DFT results

MgSe8Zn7 [F-43m], O interstitial, alloy with an ordered atomic arrangement | DFT-r2SCAN | Bader charge on O for defect charge state q = 0 -1.20 e | Bader charge on O for defect charge state q = -2 -1.40 e